First-principles data

Calculations on a substitutional Zr impurity at the C site (Zr_C) in 4H-SiC (P63mc) (4H polytype, quasi-cubic (k) C site, charge +1, 1 unpaired electron, Zr relaxed off the site, no free-carrier scattering, 1e20 defects/cm³, averaged over directions) with r2SCAN + T-matrix and Boltzmann transport (remark: this method missed its lab check on dopants that give free carriers; the defect's scattering is probably a little low; leaves out scattering by the defect's spin or reorientation) yield a lattice thermal conductivity at 300 K (free paths limited by boundaries to 20 nm) of 19.6 W/(m K), a lattice thermal conductivity at 300 K (free paths limited by boundaries to 100 nm) of 34.6 W/(m K) and a lattice thermal conductivity at 300 K (free paths limited by boundaries to 1000 nm) of 56.1 W/(m K).